Computed values

RuCoGa$_{2}$ (Fm$\bar{3}$m, no. 225) by r²SCAN+rVV10 → E$_{form}$ -0.29 eV per atom
zinc pyroarsenate (Zn$_{2}$As$_{2}$O$_{7}$) (P$\bar{1}$, no. 2) by LAK (remark: doubtful: it includes the strain energy of another functional's geometry) → E$_{form}$ -1.60 eV per atom
BaCa$_{3}$Sr$_{4}$Cd$_{8}$ (R3m, no. 160) by DFT-PBEsol → E$_{form}$ -0.21 eV per atom
SrTl$_{2}$O$_{2}$ (R$\bar{3}$m, no. 166) by DFT (LDA) (remark: doubtful: it includes the strain energy of another functional's geometry) → E$_{form}$ -1.70 eV per atom
La3ZnIn2 (P-3m1) by DFT-PBEsol → E$_{form}$ -0.42 eV per atom
Zr$_{2}$Pd$_{4}$ZnAl (P$\bar{3}$m1, no. 164) by DFT-r2SCAN → E$_{form}$ -0.77 eV per atom
CaHfN$_{2}$ (R$\bar{3}$m, no. 166) by DFT-HSE06 (remark: doubtful: it includes the strain energy of another functional's geometry) → E$_{form}$ -1.72 eV per atom
Rb$_{2}$CdCl$_{2}$Br$_{2}$ (I4/mmm, no. 139) by DFT-PBEsol → E$_{form}$ -1.60 eV per atom